Calculated properties

According to r2SCAN+rVV10, Ge-substituted Pca2₁ Hf<sub>0.5</sub>Zr<sub>0.5</sub>O<sub>2</sub>, 6.25% of cation sites (epitaxially strained to the (111) plane of the polar phase at -1% biaxial strain, in its own lowest-energy orientation, single Hf<sub>15</sub>Zr<sub>15</sub>Ge<sub>2</sub>O<sub>64</sub> SQS) has a Ge effective coordination number of 5.5, a mean bond length around Ge of 1.911 Å, a Hf effective coordination number of 6.5, a mean bond length around Hf of 2.114 Å, a Zr effective coordination number of 6.6 and a mean bond length around Zr of 2.131 Å.
According to r2SCAN+rVV10, antipolar orthorhombic (Pbca) ZrO2 with Ge on 3.12% of the cation sites and uncompensated vacancies on 1.56% of the O sites (stress-free, one quasi-random Zr31GeO63 cell) has a Ge effective coordination number of 3.3, a mean bond length around Ge of 2.007 Å, a Zr effective coordination number of 6.7, a mean bond length around Zr of 2.146 Å, an O effective coordination number of 3.4 and a mean bond length around O of 2.142 Å.
According to r2SCAN+rVV10, ZrO<sub>2</sub>:Ge (6.25 cat%) in the monoclinic P21/c phase (epitaxially strained to the (111) plane of the polar phase at -1% biaxial strain, in its own lowest-energy orientation, single Zr<sub>30</sub>Ge<sub>2</sub>O<sub>64</sub> SQS) (remark: the monoclinic phase is strongly distorted) has a Ge effective coordination number of 5.3, a mean bond length around Ge of 1.902 Å, a Zr effective coordination number of 6.2, a mean bond length around Zr of 2.123 Å, an O effective coordination number of 3.1 and a mean bond length around O of 2.105 Å.
At the r2SCAN+rVV10 level, m-phase Hf<sub>0.5</sub>Zr<sub>0.5</sub>O<sub>2</sub> (P21/c), Ge dopant at 6.25% of cation sites, non-charge-compensated O vacancies at 3.12% of O sites (cell and ions relaxed to zero stress, single Hf<sub>15</sub>Zr<sub>15</sub>Ge<sub>2</sub>O<sub>62</sub> SQS cell) shows a Ge effective coordination number of 3.0, a mean bond length around Ge of 1.969 Å, a Hf effective coordination number of 6.6, a mean bond length around Hf of 2.123 Å, a Zr effective coordination number of 6.6 and a mean bond length around Zr of 2.132 Å.
At the r2SCAN+rVV10 level, Hf<sub>0.25</sub>Zr<sub>0.75</sub>O<sub>2</sub> in the tetragonal P42/nmc phase with 6.25% germanium substitution on the cation sublattice (cell and ions relaxed to zero stress, single Zr<sub>23</sub>Hf<sub>7</sub>Ge<sub>2</sub>O<sub>64</sub> SQS cell) shows a Ge effective coordination number of 4.0, a mean bond length around Ge of 1.797 Å, a Zr effective coordination number of 6.5, a mean bond length around Zr of 2.141 Å, a Hf effective coordination number of 6.6 and a mean bond length around Hf of 2.137 Å.
According to r2SCAN+rVV10, Ge-substituted Pca2₁ Hf<sub>0.5</sub>Zr<sub>0.5</sub>O<sub>2</sub>, 3.12% of cation sites (cell and ions relaxed to zero stress, single Zr<sub>16</sub>Hf<sub>15</sub>GeO<sub>64</sub> SQS cell) has a Ge effective coordination number of 5.7, a mean bond length around Ge of 1.932 Å, a Hf effective coordination number of 6.7, a mean bond length around Hf of 2.129 Å, a Zr effective coordination number of 6.7 and a mean bond length around Zr of 2.141 Å.
At the r2SCAN+rVV10 level, polar orthorhombic Hf<sub>0.5</sub>Zr<sub>0.5</sub>O<sub>2</sub> containing Ge on 3.12% of cation sites and uncompensated V_O on 1.56% of O sites (cell and ions relaxed to zero stress, single Zr<sub>16</sub>Hf<sub>15</sub>GeO<sub>63</sub> SQS cell) shows a Ge effective coordination number of 3.5, a mean bond length around Ge of 2.025 Å, a Hf effective coordination number of 6.7, a mean bond length around Hf of 2.128 Å, a Zr effective coordination number of 6.7 and a mean bond length around Zr of 2.143 Å.
According to r2SCAN+rVV10, tetragonal (P42/nmc) Hf<sub>0.5</sub>Zr<sub>0.5</sub>O<sub>2</sub> co-doped with Al on 6.25% and Ge on 3.12% of the cation sites, with compensating vacancies on 1.56% of the O sites (cell and ions relaxed to zero stress, single Zr<sub>15</sub>Hf<sub>14</sub>Al<sub>2</sub>GeO<sub>63</sub> SQS cell) (remark: the tetragonal cell is distorted, and is tetragonal only on average) has a Ge effective coordination number of 4.8, a mean bond length around Ge of 1.841 Å, an O effective coordination number of 3.1 and a mean bond length around O of 2.096 Å.